First-principles data

HSE06 run on Mg2CdSe2Te (Cmc21) finished: calculated band gap = 2.77 eV
SevenNet-l3i5 (machine-learned potential) run on Zr₃Fe₂Rh (P4/mmm) (remark: without LO-TO splitting) finished: highest-frequency Γ mode without LO–TO splitting = 218 cm^-1
GW (G0W0 from r2SCAN) run on TiO₂ (titania) (P6₂22) finished: calculated band gap = 5.85 eV; vs observed: TiO2 (TiO2(B)): band gap = 3.0 eV (n-type)
PET-OMat-S (machine-learned potential) run on Sc₂InO (R3̄m), at 4.5 GPa finished: volume = 16.3 Å3/atom
DD-RSH-CAM run on Cs2UO2Cl4 (C2/m), +2.25% biaxial strain in the (001) plane, other dimensions held finished: calculated band gap = 7.16 eV
rVV10 run on fcc Ar (Fm-3m), at 1.5 GPa finished: volume = 28.9 Å3/atom
PBEsol run on Cu2HPTe4 (P1) finished: density = 5.913 g/cm³, average nearest-neighbor distance ⟨dNN⟩ = 2.285 Å, length of lattice vector a = 5.639 Å, lattice parameter b = 5.790 Å, cell length c = 6.979 Å, first-shell ⟨d⟩ at the Te site = 2.431 Å
r2SCAN+D3(BJ) run on P4S9 (P21/c), +2% uniaxial strain along [100], other dimensions held (remark: doubtful) finished: harmonic mean of the directional hole effective masses = 3.005 m₀